Calculated properties

Crystal; Space group; Case; Functional; N(E) within ~0.4 eV of E_F [states/eV per atom]; E(ε) − E(0) [meV atom⁻¹]; Average of the two in-plane principal stresses (tension taken as positive) [GPa]
In12C2P3N; P1; +1.2% isotropic strain within the (001) plane; r²SCAN; 0.246; 1.540; 1.026